{"formula": "HfO2", "sg": "Pca21", "case": "Y on Hf's site, net spin 1 μB at charge 0 and 0 μB at charge -1", "xc": "HISS", "remark": "the same atoms are lower as another defect; such values missed their lab check", "vertical optical emission energy, conduction band to defect, charge 0 before capture [eV]": 4.50, "E_opt (vertical), hole photoionization to the valence band from charge 0 [eV]": 2.47}
{"formula": "zinc-blende SiGe", "sg": "F-43m", "case": "Si-site Ta (Ta_Si), an ordered alloy, net spin 0 μB at charge +1 and 1 μB at charge 0, in a metastable form at charge +1", "xc": "DFT-HSE06", "remark": "such energies were too low in their lab check", "vertical optical emission energy, conduction band to defect, charge +1 before capture [eV]": 0.96, "Franck-Condon photoionization energy for electron release from charge 0 [eV]": 1.03, "vertical PL energy, valence band hole captured by the defect at q = 0 [eV]": 0.07, "E_opt (vertical), hole photoionization to the valence band from charge +1 [eV]": 0.13}
{"formula": "beta-Si3N4", "sg": "P63/m", "case": "Si-on-N antisite (Si_N), on the N site with 3 Si neighbours at a mean 1.73 Å, net spin 1 μB at charge 0 and 0 μB at charge -1, in a metastable form at charge -1", "xc": "DFT-r2SCAN", "remark": "one charge is never the lowest (negative U); such energies were too low in their lab check", "vertical optical emission energy, conduction band to defect, charge 0 before capture [eV]": 0.69, "Franck-Condon photoionization energy for electron release from charge -1 [eV]": 2.09, "vertical PL energy, valence band hole captured by the defect at q = -1 [eV]": 2.90, "E_opt (vertical), hole photoionization to the valence band from charge 0 [eV]": 4.30}
{"formula": "diamond cubic Si", "sg": "Fd-3m", "case": "vacancy of Si next to interstitial Cl, net spin 0 μB at charge +1 and 1 μB at charge 0", "xc": "HISS", "remark": "may be a broken-symmetry spin state; such values missed their lab check", "vertical optical emission energy, conduction band to defect, charge +1 before capture [eV]": 0.30, "Franck-Condon photoionization energy for electron release from charge 0 [eV]": 0.79, "vertical PL energy, valence band hole captured by the defect at q = 0 [eV]": 0.63, "E_opt (vertical), hole photoionization to the valence band from charge +1 [eV]": 1.13}